Within TM, Zn2SSe [No. 122] is found to have a V/N of 20.8 Å³ per atom.